{"compound": "Pt atom inserted into amorphous Ta50N32O18", "system": "initially placed in the largest voids and relaxed, averaged over sites", "method": "DFT-r2SCAN", "remark": "a learned potential made the glass", "Bader charge of Pt (at rest) [e]": -1.11, "Bader volume of Pt (at rest) [Å³]": 23.4, "magnetic moment of Pt (at rest) [μB]": 0, "distance from Pt to its nearest atom (at rest) [Å]": 2.35}